First-principles data

- ordered FeSi0.25Ge0.75 [R3]: DFT (PBEsol) mean atomic volume 12 Å³ per atom
- (001) CoPd2 surface [I4/mmm], 16.6 Å film: MACE-MPA-0 (machine-learned potential) γ_surf 1.3 J/m^2
- DySI [Pmmn]: DFT (LDA) (remark: not the ground state) magnetic moment per atom 1.7 Bohr magnetons per atom
- Rh15Ir2Pt19 [P-1], far pair: r²SCAN+SOC (remark: doubtful: it includes the strain energy of another functional's geometry) pair interaction energy (negative = attractive) -0.002 eV
- SrSiO3 [Pm-3m], substitutional Pt on the Si site, 1 in 8: SG4 energy of substitution 7.6 eV
- AgC4N3 [Ima2], Au substituting for Ag, 1 in 6: rev-vdW-DF2 calculated max. energy gap near EF 2.793 eV, calculated HOMO-LUMO energy gap ΔEHL 2.793 eV
- Al4Hf2NbC6 [R-3m], substitutional W on the Hf site, 1 in 8: DFT (r2SCAN) (remark: doubtful) energy of substitution 2.9 eV
- TiTa2Nb6 [C2/m], neutral missing Ta atom, 36-atom cell, from the pure elements: r²SCAN+SOC (remark: doubtful: it includes the strain energy of another functional's geometry) formation energy E_f 2.9 eV
- Ba2LaRuO6 [P-1], substitutional N on the O site (site 3 of 3), 1 in 24: DFT (r2SCAN) (remark: not the ground state; doubtful: two programs disagree under PBEsol) largest atomic spin magnetic moment 1.805 Bohr magnetons
- (110) TiMnCoGe surface [F-43m], 8.1 Å film: optPBE-vdW work function 4.5 eV
- V6CrOs3Ru2 [Immm]: hybrid DFT (HSE06) ΔEf -0.3 eV atom⁻¹
- Zr3Se, slab cut parallel to the (110) plane, about 8 Å thick, with Hf for the outermost Zr: hybrid DFT (HSE06) average DOS within approximately ±0.2 eV of the Fermi level 0.764 states/eV per atom